Simulation summary

Task: estimate the r²SCAN+rVV10 result for P63/mmc MnAs(10-10) on I-42m Cu2HgGeS4(001).
Answer: minimum interfacial distance 2.40 angstrom and interface dipole -0.0249 eV